Calculated properties

[hybrid DFT (HSE06)] In3AuPt2Gd3 in P-62m: formation enthalpy = -1.0 eV atom⁻¹
[PET-OMat-S (machine-learned potential)] GaCu2La in P63/mmc: volume = 20 Å^3/atom
[MACE-MPA-0 (machine-learned potential)] Ni2Ir2Ru3 in R-3m, +2% biaxial strain in (10-10), no Poisson relaxation: energy difference ΔE with respect to the unstrained lattice = 19.81 meV per atom, average in-plane normal stress (+ tensile, − compressive) = 11.20 GPa
[AM05] BiCaSe2F in P4/nmm: calculated E_g^dir = 0.667 eV
[hybrid DFT (HSE06)] Sc2MgSe4 in P-42m: D_calc = 3.460 g/cc, ⟨d_NN⟩ = 2.575 Å, unit cell dimension a = 5.913 Å, unit-cell parameter c = 5.905 Å, mean distance d_avg of the 4 nearest atoms from the Sc site = 2.574 Å
[SOGGA11] ZnIr2Mn in R-3m (remark: doubtful: it includes the strain energy of another functional's geometry): formation enthalpy = -0.2 eV atom⁻¹
[hybrid DFT (HSE06)] In2Sc2P3F3 in C2: formation enthalpy = -1.8 eV atom⁻¹
[DFT-LDA] delafossite AgAlO2 in R-3m, -2.4% uniaxial strain along [1-100]: energy difference ΔE with respect to the unstrained lattice = 5.877 meV per atom, tension-positive uniaxial stress = -7.469 GPa